DFT results

PBE predicts that the (111) facet of La3Sb (space group Pm-3m, No. 221) has a work function φ of 2.91 eV. BEEF-vdW predicts that an oxygen interstitial defect (O_i) in Nb5CuSn3 (space group P63/mcm, No. 193) has an E_bind (single O interstitial) of 1.44 eV, a volume change on inserting one O atom of 12.0 Å3 and a change in total magnetic moment of the cell on adding one O atom of 0.00 Bohr magnetons. HSE06 gives LaCuSe2 (space group P21/c, No. 14) a calculated lowest direct bandgap of 1.74 eV. r2SCAN predicts that BeScAlO4 (space group Pnma) has a volume per atom of 9.4 Å^3/atom. PBE gives a surface with HO–Si(O)–S–Si–NH2 dimers under −1% strain a steric and strain contribution to the energy of 0.93 eV per dimer and an IP of 4.35 eV. CCSD(T) embedded in MP2 predicts that Ge(100) with SiH3AsH2 adsorbed at a Ge–Ge surface dimer has a binding energy of the intact adsorbate of 0.795 eV, a hydrogen migration barrier of 0.519 eV, a binding energy of the dissociatively adsorbed molecule of 2.42 eV and an E_tot(intact adsorbate) − E_tot(dissociated adsorbate) of 1.62 eV. r2SCAN+rVV10 gives ThSnBr6 (space group P-6, No. 174) a volume per atom of 30.2 Å^3/atom. HSE06 predicts that TiO(SeO4) (space group P4/n) has a calculated lowest direct bandgap of 4.60 eV.